Simulation summary

3R-moly disulfide (R3m, rhombohedral), titanium at an interstitial site by r2SCAN+rVV10 -> shortest Ti–S bond length, q = +2 2.42 Å
zincblende cadmium monosulfide (F-43m, cubic), titanium incorporated on the cadmium sublattice by DD-RSH-CAM -> shortest Ti–S bond length, q = +2 2.28 Å, Ti dopant offset from the lattice site at q = +2 0.03 Å, shortest Ti–S bond length, q = +1 2.40 Å, Ti dopant offset from the lattice site at q = +1 0.04 Å, shortest Ti–S bond length, q = 0 2.51 Å, Ti dopant offset from the lattice site at q = 0 0.03 Å